Relaxed structures from a DFT study of interstitial Cu at the Ga core of the Lomer edge dislocation in GaAs (F-43m)

They can include metastable forms and reference structures, such as a clean host or a free molecule. Learned potentials proposed many of the starting structures, and made any amorphous part.

The defect in the dipole's cell (As280CuGa280, charge +3), relaxed in r2SCAN:
561
Lattice="19.9079 -20.1493 -2.0116 19.9108 20.1493 1.9971 0 0 16.0337" pbc="T T T"
Ga 19.906 -18.004 -0.007
As 18.048 -16.498 -0.009
As 21.98 -16.548 -0.009
Ga 24.438 -12.277 -0.012
Ga 20.445 -12.239 -0.01
Ga 16.554 -12.128 -0.008
Ga 12.64 -11.965 -0.006
As 26.524 -10.895 -0.015
As 22.459 -10.807 -0.012
As 10.624 -10.657 -0.002
As 14.645 -10.661 -0.007
As 18.537 -10.738 -0.009
Ga 8.621 -6.666 0.003
Ga 12.601 -6.662 -0.004
Ga 16.509 -6.544 -0.008
Ga 20.388 -6.471 -0.01
Ga 24.397 -6.471 -0.013
Ga 28.479 -6.385 -0.015
Ga 32.579 -6.387 -0.015
As 10.615 -5.352 0.003
As 6.713 -5.222 0.005
As 14.507 -5.202 -0.001
As 18.373 -5.026 -0.009
As 22.337 -5.025 -0.011
As 26.371 -4.977 -0.013
As 34.684 -4.98 -0.014
As 30.529 -4.859 -0.014
Ga 9.333 -1.233 0.036
Ga 5.385 -0.932 0.01
Ga 1.49 -0.754 -0.001
Ga 15.724 -0.826 -0.016
Ga 19.726 -0.743 -0.01
Ga 23.757 -0.699 -0.01
Ga 37.298 -0.701 -0.015
Ga 27.839 -0.619 -0.012
Ga 33.223 -0.619 -0.014
Ga 11.838 -1.141 0.059
Cu 9.803 1.153 0.963
As 10.887 3.052 1.905
As 19.521 -19.401 1.999
Ga 18.287 -15.086 1.996
Ga 22.245 -15.133 2
As 20.322 -13.659 1.996
As 24.334 -13.725 1.997
As 16.477 -13.502 1.997
Ga 22.467 -9.362 1.992
Ga 26.513 -9.401 1.989
Ga 10.619 -9.317 2.002
Ga 14.639 -9.317 1.996
Ga 18.543 -9.346 1.995
As 8.61 -8.003 2.009
As 12.632 -8 2.001
As 16.587 -7.913 1.997
As 20.484 -7.891 1.994
As 24.478 -7.932 1.991
As 28.52 -7.884 1.988
Ga 10.596 -4.025 2.003
Ga 6.814 -3.877 2.014
Ga 14.379 -3.835 1.993
Ga 18.177 -3.62 1.995
Ga 22.154 -3.596 1.994
Ga 26.24 -3.522 1.992
Ga 34.815 -3.525 1.99
Ga 30.53 -3.366 1.99
As 8.763 -2.517 2.021
As 12.415 -2.491 2.018
As 5.064 -2.257 2.042
As 16.127 -2.205 1.999
As 20.07 -2.144 1.996
As 24.079 -2.115 1.994
As 36.97 -2.118 1.99
As 28.237 -2.021 1.993
As 32.82 -2.021 1.99
Ga 7.677 1.752 2.046
Ga 13.208 1.946 1.99
Ga 3.947 2.091 2.012
Ga 17.247 2.096 1.998
Ga 21.23 2.145 1.997
Ga 25.154 2.208 1.996
Ga 35.907 2.212 1.989
Ga 28.803 2.69 1.993
Ga 32.261 2.691 1.993
As 6.083 3.533 2.003
As 15.112 3.485 2
As 19.152 3.587 2.001
As 23.099 3.644 2
As 26.784 3.946 1.995
As 34.278 3.948 1.991
As 30.531 4.291 1.993
Ga 8.611 7.703 1.99
Ga 12.642 7.711 1.991
Ga 16.714 7.86 1.999
Ga 20.704 7.898 2.002
Ga 24.598 8.016 1.999
Ga 28.517 8.184 1.995
As 10.623 9.228 1.993
As 14.635 9.255 1.996
As 18.69 9.331 2.001
As 22.612 9.4 2.002
As 26.511 9.485 2
Ga 24.623 13.586 2.001
Ga 16.75 13.672 1.998
Ga 20.747 13.662 2
As 18.805 15.116 1.997
As 22.759 15.1 1.999
Ga 19.932 -18 4.001
As 22.025 -16.557 4.001
As 18.064 -16.5 4
Ga 24.431 -12.274 4
Ga 20.442 -12.237 4
Ga 16.553 -12.127 4.001
Ga 12.639 -11.963 4.003
As 26.523 -10.898 3.988
As 22.456 -10.803 3.998
As 10.623 -10.656 4.007
As 14.644 -10.66 4.002
As 18.536 -10.736 4.001
Ga 8.622 -6.665 4.014
Ga 12.601 -6.659 4.003
Ga 16.506 -6.543 3.998
Ga 20.388 -6.471 3.998
Ga 24.396 -6.472 3.995
Ga 28.478 -6.385 3.993
Ga 32.578 -6.387 3.993
As 10.615 -5.349 4.011
As 6.714 -5.222 4.021
As 14.506 -5.199 3.999
As 18.373 -5.027 4
As 22.337 -5.025 3.998
As 26.371 -4.977 3.995
As 34.683 -4.98 3.994
As 30.528 -4.859 3.994
Ga 9.38 -1.217 4.006
Ga 11.824 -1.199 4.01
Ga 1.491 -0.752 4.013
Ga 15.701 -0.818 4.005
Ga 19.72 -0.742 4.001
Ga 23.754 -0.698 3.999
Ga 37.297 -0.7 3.995
Ga 27.838 -0.619 3.998
Ga 33.222 -0.619 3.995
As 13.524 0.527 3.995
As 3.62 0.689 4.018
As 17.589 0.691 4.006
As 21.615 0.747 4.003
As 25.643 0.823 4.001
As 35.413 0.826 3.994
As 29.289 1.354 3.998
As 31.773 1.355 3.997
Ga 10.636 4.567 3.993
Ga 6.386 4.93 4.033
Ga 14.856 4.907 4.006
Ga 18.898 5.005 4.006
Ga 22.863 5.056 4.004
Ga 26.69 5.316 4
Ga 34.376 5.318 3.996
Ga 30.534 5.589 3.998
As 8.596 6.172 3.98
As 12.658 6.178 3.982
As 16.812 6.41 4.009
As 20.827 6.478 4.008
As 24.677 6.643 4.004
As 28.526 6.853 4
As 32.541 6.854 3.997
Ga 10.621 10.737 3.997
Ga 14.639 10.747 4
Ga 18.677 10.775 4.005
Ga 22.601 10.791 4.007
Ga 26.508 10.828 4.005
As 16.67 12.212 4.002
As 20.658 12.244 4.006
As 24.556 12.223 4.007
As 12.63 12.264 4
Ga 18.98 16.544 4.003
Ga 22.923 16.492 4.012
As 21.059 17.995 4.003
Ga 5.452 -0.867 4.054
As 7.635 0.46 4.083
As 19.537 -19.399 6.006
Ga 18.29 -15.085 6.004
Ga 22.251 -15.131 6.005
As 20.324 -13.66 6.004
As 24.341 -13.732 6
As 16.478 -13.502 6.006
Ga 22.466 -9.36 6.002
Ga 26.513 -9.403 5.994
Ga 10.62 -9.316 6.011
Ga 14.638 -9.315 6.005
Ga 18.541 -9.344 6.004
As 8.611 -8.001 6.02
As 12.632 -7.996 6.009
As 16.586 -7.911 6.004
As 20.483 -7.89 6.003
As 24.479 -7.932 5.998
As 28.52 -7.884 5.996
Ga 10.599 -4.015 6.011
Ga 6.827 -3.855 6.022
Ga 14.379 -3.841 6.003
Ga 18.177 -3.62 6.004
Ga 22.154 -3.597 6.003
Ga 26.24 -3.523 6
Ga 34.816 -3.525 5.999
Ga 30.531 -3.366 5.999
As 8.776 -2.5 6.011
As 12.429 -2.491 6.013
As 5.073 -2.241 6.049
As 16.126 -2.207 6.007
As 20.07 -2.144 6.005
As 24.079 -2.115 6.003
As 36.972 -2.118 5.999
As 28.236 -2.021 6.001
As 32.821 -2.022 5.999
Ga 8.149 1.923 6.031
Ga 13.068 1.895 6.003
Ga 4.023 2.099 6.018
Ga 17.194 2.094 6.006
Ga 21.209 2.145 6.006
Ga 25.146 2.209 6.005
Ga 35.916 2.213 5.998
Ga 28.8 2.69 6.002
Ga 32.264 2.692 6.001
As 10.612 3.065 6.001
As 6.213 3.47 6.015
As 15.007 3.456 6.009
As 19.115 3.581 6.011
As 23.085 3.643 6.009
As 26.78 3.945 6.004
As 34.283 3.947 6
As 30.531 4.291 6.002
Ga 8.612 7.697 5.993
Ga 12.633 7.698 5.991
Ga 16.712 7.863 6.01
Ga 20.702 7.9 6.012
Ga 24.597 8.017 6.009
Ga 28.516 8.184 6.005
As 10.621 9.225 5.997
As 14.628 9.249 6
As 18.689 9.332 6.012
As 22.611 9.401 6.012
As 26.51 9.486 6.01
Ga 24.624 13.586 6.014
Ga 16.749 13.672 6.007
Ga 20.746 13.661 6.013
As 18.804 15.116 6.008
As 22.757 15.097 6.02
Ga 19.939 -17.998 8.008
As 22.033 -16.557 8.007
As 18.068 -16.501 8.008
Ga 24.433 -12.277 8.003
Ga 20.442 -12.237 8.008
Ga 16.552 -12.126 8.009
Ga 12.639 -11.963 8.012
As 26.517 -10.89 8.001
As 22.457 -10.805 8.005
As 10.624 -10.654 8.017
As 14.644 -10.658 8.011
As 18.535 -10.734 8.01
Ga 8.624 -6.658 8.021
Ga 12.601 -6.656 8.012
Ga 16.508 -6.544 8.008
Ga 20.388 -6.47 8.007
Ga 24.398 -6.473 8.004
Ga 28.479 -6.386 8.001
Ga 32.579 -6.387 8
As 10.618 -5.342 8.019
As 6.718 -5.213 8.027
As 14.51 -5.201 8.011
As 18.373 -5.027 8.008
As 22.338 -5.026 8.006
As 26.371 -4.977 8.004
As 34.685 -4.98 8.002
As 30.529 -4.86 8.002
Ga 9.387 -1.224 8.02
Ga 11.822 -1.228 8.024
Ga 5.524 -0.818 8.029
Ga 15.691 -0.819 8.008
Ga 1.514 -0.743 8.018
Ga 19.713 -0.741 8.008
Ga 23.751 -0.698 8.007
Ga 37.307 -0.698 8.002
Ga 27.837 -0.619 8.006
Ga 33.226 -0.618 8.003
As 7.728 0.527 8.022
As 13.496 0.521 8.015
As 3.653 0.697 8.02
As 17.575 0.693 8.012
As 21.607 0.748 8.01
As 25.64 0.824 8.009
As 35.421 0.826 8.002
As 29.289 1.353 8.006
As 31.775 1.355 8.005
Ga 10.615 4.628 7.994
Ga 6.396 4.92 8.015
Ga 14.833 4.904 8.009
Ga 18.888 5.006 8.013
Ga 22.859 5.057 8.013
Ga 26.688 5.316 8.009
Ga 34.377 5.319 8.004
Ga 30.534 5.589 8.006
As 8.583 6.202 8.004
As 12.652 6.198 8
As 16.799 6.403 8.012
As 20.821 6.476 8.016
As 24.674 6.642 8.013
As 28.525 6.853 8.009
As 32.541 6.854 8.005
Ga 10.62 10.735 8.004
Ga 14.635 10.743 8.005
Ga 18.677 10.776 8.015
Ga 22.602 10.792 8.017
Ga 26.51 10.829 8.015
As 16.669 12.211 8.01
As 20.658 12.244 8.018
As 24.557 12.223 8.019
As 12.629 12.263 8.007
Ga 18.985 16.547 8.012
Ga 22.937 16.505 8.026
As 21.063 17.997 8.015
As 19.538 -19.398 10.012
Ga 18.291 -15.085 10.011
Ga 22.254 -15.133 10.01
As 20.326 -13.661 10.011
As 24.342 -13.73 10.007
As 16.479 -13.502 10.013
Ga 22.466 -9.362 10.009
Ga 26.513 -9.401 10.008
Ga 10.621 -9.312 10.02
Ga 14.637 -9.313 10.014
Ga 18.538 -9.341 10.014
As 8.614 -7.995 10.028
As 12.632 -7.992 10.02
As 16.582 -7.905 10.019
As 20.483 -7.891 10.01
As 24.478 -7.932 10.009
As 28.52 -7.883 10.006
Ga 10.599 -4.015 10.024
Ga 6.83 -3.851 10.032
Ga 14.384 -3.848 10.018
Ga 18.176 -3.619 10.011
Ga 22.154 -3.596 10.01
Ga 26.24 -3.523 10.008
Ga 34.82 -3.524 10.006
Ga 30.532 -3.366 10.007
As 8.779 -2.498 10.027
As 12.436 -2.5 10.035
As 5.1 -2.212 10.029
As 16.124 -2.207 10.013
As 20.068 -2.144 10.012
As 24.078 -2.115 10.011
As 36.978 -2.117 10.006
As 28.237 -2.021 10.009
As 32.824 -2.021 10.007
Ga 8.178 1.925 10.011
Ga 13.049 1.913 10.009
Ga 4.041 2.107 10.018
Ga 17.187 2.096 10.013
Ga 21.206 2.146 10.013
Ga 25.145 2.209 10.013
Ga 35.92 2.213 10.006
Ga 28.801 2.69 10.01
Ga 32.265 2.692 10.009
As 10.618 3.098 9.999
As 6.231 3.471 10.014
As 15.001 3.459 10.015
As 19.111 3.581 10.017
As 23.083 3.642 10.017
As 26.78 3.945 10.012
As 34.285 3.947 10.008
As 30.532 4.29 10.01
Ga 8.605 7.715 10.008
Ga 12.634 7.71 10.004
Ga 16.708 7.859 10.014
Ga 20.702 7.9 10.019
Ga 24.598 8.018 10.017
Ga 28.517 8.185 10.013
As 10.621 9.233 10.009
As 14.63 9.254 10.01
As 18.686 9.328 10.017
As 22.612 9.401 10.021
As 26.511 9.487 10.019
Ga 24.631 13.593 10.022
Ga 16.752 13.674 10.013
Ga 20.752 13.666 10.021
As 18.807 15.118 10.015
As 22.764 15.103 10.027
Ga 19.935 -18 12.016
As 22.03 -16.558 12.015
As 18.066 -16.5 12.015
Ga 24.436 -12.275 12.01
Ga 20.444 -12.237 12.014
Ga 16.553 -12.127 12.017
Ga 12.64 -11.964 12.019
As 26.524 -10.895 12.013
As 22.458 -10.805 12.013
As 10.624 -10.656 12.022
As 14.645 -10.659 12.017
As 18.536 -10.736 12.016
Ga 8.627 -6.655 12.032
Ga 12.6 -6.653 12.024
Ga 16.5 -6.537 12.025
Ga 20.388 -6.472 12.014
Ga 24.396 -6.472 12.013
Ga 28.479 -6.385 12.011
Ga 32.58 -6.387 12.009
As 10.619 -5.335 12.037
As 6.727 -5.202 12.043
As 14.501 -5.188 12.039
As 18.373 -5.028 12.015
As 22.337 -5.025 12.014
As 26.371 -4.977 12.012
As 34.686 -4.98 12.01
As 30.53 -4.86 12.011
Ga 9.399 -1.201 12.017
Ga 11.831 -1.218 12.034
Ga 5.526 -0.81 12.022
Ga 15.695 -0.817 12.013
Ga 1.514 -0.744 12.024
Ga 19.715 -0.741 12.015
Ga 23.752 -0.698 12.015
Ga 37.308 -0.698 12.01
Ga 27.838 -0.619 12.014
Ga 33.227 -0.618 12.011
As 7.732 0.54 12.015
As 13.504 0.528 12.014
As 3.653 0.7 12.021
As 17.578 0.695 12.018
As 21.609 0.748 12.018
As 25.641 0.824 12.017
As 35.422 0.826 12.009
As 29.29 1.353 12.014
As 31.775 1.355 12.013
Ga 10.62 4.633 11.995
Ga 6.399 4.926 12.008
Ga 14.836 4.908 12.014
Ga 18.89 5.005 12.02
Ga 22.86 5.056 12.02
Ga 26.689 5.315 12.016
Ga 34.378 5.318 12.012
Ga 30.535 5.588 12.014
As 8.586 6.206 12.013
As 12.657 6.204 12.011
As 16.802 6.404 12.019
As 20.822 6.475 12.023
As 24.675 6.641 12.02
As 28.526 6.852 12.016
As 32.542 6.853 12.013
Ga 10.621 10.739 12.015
Ga 14.642 10.752 12.011
Ga 18.679 10.775 12.019
Ga 22.608 10.796 12.025
Ga 26.513 10.833 12.022
As 16.674 12.215 12.016
As 20.66 12.243 12.021
As 24.564 12.23 12.028
As 12.631 12.265 12.016
Ga 18.991 16.549 12.019
Ga 22.957 16.524 12.024
As 21.073 18.001 12.018
As 19.522 -19.4 14.02
Ga 18.289 -15.086 14.019
Ga 22.251 -15.133 14.016
As 20.325 -13.659 14.018
As 24.344 -13.729 14.014
As 16.479 -13.502 14.021
Ga 22.468 -9.362 14.018
Ga 26.513 -9.4 14.015
Ga 10.62 -9.317 14.026
Ga 14.639 -9.317 14.022
Ga 18.543 -9.346 14.021
As 8.611 -8.002 14.032
As 12.633 -7.999 14.025
As 16.587 -7.913 14.024
As 20.484 -7.891 14.019
As 24.478 -7.931 14.017
As 28.52 -7.883 14.015
Ga 10.61 -4.009 14.043
Ga 14.365 -3.82 14.044
Ga 18.179 -3.623 14.016
Ga 22.154 -3.596 14.018
Ga 26.24 -3.522 14.017
Ga 34.817 -3.525 14.015
Ga 30.531 -3.366 14.015
As 8.797 -2.476 14.035
As 5.075 -2.241 14.002
As 16.13 -2.207 14.016
As 20.069 -2.145 14.02
As 24.079 -2.115 14.019
As 36.974 -2.118 14.013
As 28.237 -2.021 14.017
As 32.822 -2.022 14.015
Ga 13.082 1.906 14.015
Ga 8.172 1.961 13.984
Ga 4.031 2.099 14.021
Ga 17.201 2.094 14.021
Ga 21.212 2.145 14.022
Ga 25.148 2.209 14.021
Ga 35.918 2.212 14.014
Ga 28.802 2.69 14.018
Ga 32.265 2.691 14.017
As 10.634 3.093 14.006
As 6.218 3.48 14.014
As 15.018 3.464 14.021
As 19.12 3.582 14.025
As 23.088 3.642 14.025
As 26.782 3.945 14.02
As 34.285 3.947 14.016
As 30.533 4.29 14.018
Ga 8.614 7.704 14.025
Ga 12.65 7.726 14.006
Ga 16.717 7.864 14.019
Ga 20.705 7.899 14.025
Ga 24.6 8.017 14.024
Ga 28.518 8.184 14.02
As 10.625 9.232 14.019
As 14.641 9.264 14.014
As 18.692 9.332 14.024
As 22.614 9.4 14.026
As 26.512 9.486 14.024
Ga 24.638 13.599 14.034
Ga 16.752 13.673 14.022
Ga 20.752 13.664 14.023
As 18.808 15.117 14.022
As 22.765 15.101 14.018
Ga 6.839 -3.842 14.053
As 12.411 -2.454 14.077
As 7.593 0.516 15.956
As 13.567 0.542 16.029
As 3.625 0.699 16.029
As 17.6 0.694 16.026
As 21.619 0.747 16.026
As 25.645 0.823 16.025
As 35.415 0.826 16.017
As 29.29 1.354 16.022
As 31.774 1.355 16.021
Ga 10.703 4.636 15.989
Ga 6.405 4.93 16.002
Ga 14.867 4.912 16.02
Ga 18.903 5.005 16.028
Ga 22.866 5.056 16.029
Ga 26.692 5.315 16.025
Ga 34.378 5.318 16.02
Ga 30.535 5.588 16.022
As 8.614 6.181 16.029
As 12.695 6.225 16.006
As 16.821 6.413 16.024
As 20.831 6.478 16.03
As 24.679 6.642 16.028
As 28.527 6.852 16.024
As 32.542 6.854 16.021
Ga 10.623 10.738 16.024
Ga 14.64 10.748 16.024
Ga 18.678 10.775 16.029
Ga 22.602 10.791 16.03
Ga 26.51 10.828 16.029
As 16.672 12.213 16.027
As 20.659 12.244 16.028
As 24.558 12.222 16.03
As 12.631 12.265 16.025
Ga 18.985 16.546 16.026
Ga 22.934 16.499 16.023
As 21.066 17.997 16.023
